compound & symmetry & case & theory & remark & result \\
\hline
rhombohedral perovskite LaAlO3 & - & missing Al atom (VAl), net magnetization 3 μB (q = +2), 2 μB (q = +1) & r2SCAN & the same atoms are lower as another defect; the spin is unsure & ΔQ in the one-dimensional configuration coordinate diagram (+2/+1) 2.73 amu^½ Å; maximum ionic displacement between the +2 and +1 charge states 0.20 angstrom \\
Ni2Al3 intermetallic & P-3m1 & Ar bound to the Ni vacancy, Ar with 6 Al and 1 Ni neighbors, host Al shifted off the regular lattice positions & PBEsol on rescaled r2SCAN geometries & not checked against measurements & binding energy Eb between the vacancy and the Ar interstitial (zero-point vibrations omitted, positive if binding is favourable) 1.26 eV; Ar–vacancy binding energy (relative to interstitial Ar, positive for attraction, with r2SCAN ZPE correction) 1.27 eV \\
the reaction HCOOH* → HCOO* + H* on Ru(10-15) precovered with 2.2 tmm per nm² & - & 1.35 nm² cell, tmm: trimethylenemethane & harmonic transition-state theory on RPBE//rev-vdW-DF2 & the layer rearranges into a lower form than its reference; an adsorbed state may be short-lived; the layer has a lower arrangement that the search missed; the barrier may be too high, as the path starts above the reactants' lowest state; counts from the reactant's rearranged layer; the top may be too high, as its layer is in a higher form than the reactant's; the search may have missed a lower arrangement of the layer & log10 of the rate constant of the forward reaction in s⁻¹ at 200 °C 10.8; log10 of the rate constant of the forward reaction in s⁻¹ at 300 °C 11.4; log10 of the rate constant of the forward reaction in s⁻¹ at 400 °C 11.7 \\
the first transition state in the aqueous cleavage of the Si-N bond of SiH(OH)2-NHSiH3 (a cluster model of silicon nitride) by HO2⁻ (keeping its O-O bond) & - & 3 further explicit waters, etchant at 1 mol/L, associative path; at this point: Si-O forms & B3LYP-D4/C-PCM & - & length of the Si–N bond to the leaving group 1.719 angstrom; magnitude of the unstable-mode frequency 45 cm^-1; forming Si–O bond distance 2.469 angstrom; attack angle relative to the bond to the leaving group 79 ° \\
SiMe3Cl adsorbed on bare monoclinic ZrO2(001) & - & coverage 0.93 per nm², reacted: split into SiC3H9 (on O) and Cl (on Zr), 1 Si-Cl bond opened & RPBE-D3//r2SCAN+rVV10 & not checked against measurements; the surface is metastable, as it has a lower form; other products may be lower & reactive adsorption energy relative to the gas-phase molecule (negative = exothermic) -2.28 eV \\
non-crystalline Ga-Zn oxide of metal composition Ga:Zn = 5:1 & - & Ga atom (bonded to 5 O; to 4 O without the defect; 3.10 Å from the defect) at an O vacancy with one H 2.9 Å away (charge -1; as H on metal; the missing O was bonded to 3 Ga; the metals nearest to the vacant site are Ga at 1.6 Å, Ga at 1.6 Å, Ga at 2.1 Å, Ga at 3.4 Å and Ga at 3.4 Å) & LAK on r2SCAN geometries & such values missed their lab check; a learned potential made the glass; metals trap two of the electrons & C_Q(⁷¹Ga) -13.2 MHz \\
aqueous oxidation of the Ge-Ge bond of GeH3-GeH3 (a cluster model of germanium) by H2O2 with F⁻ & - & 3 extra explicit H2O, preassociated etchant at 1 mol/L, concerted oxidation & PBE0-D3(BJ)/SMD//B3LYP-D4 & this method missed its lab check; the change with temperature is unreliable; ωB97M-V's barriers for Ge and SiGe are far above those from measured etch rates & log10 of the per-bond transition state theory rate in s⁻¹ at 80 °C with 1 M preformed etchant complex -11.1 \\
bare bixbyite In2O3(111) & - & reacted HCl (split into Cl (on In) and H (on O)), coverage 0.56 per nm² & r2SCAN on r2SCAN+rVV10 geometries & other products may be lower & adsorbate-induced vacuum level shift relative to the adsorbate-free surface -0.04 eV \\